Computed values

With HSE, we obtain for CdZnS2 in P3m1 a calculated smallest direct gap of 2.421 eV.

With GGA-PBEsol, we obtain for HfSnO4 in Cmmm (+1.6% biaxial strain in the (001) plane) a calculated smallest direct gap of 2.156 eV.